Calculated properties

With DFT-r2SCAN, we obtain for monoclinic Lu2Si2O7 (No. 12) a self-trapping energy EST of a hole of 0.83 eV, a STH level depth of 2.26 eV and an energy level above the VBM of a hole self-trapped on O of 2.26 eV.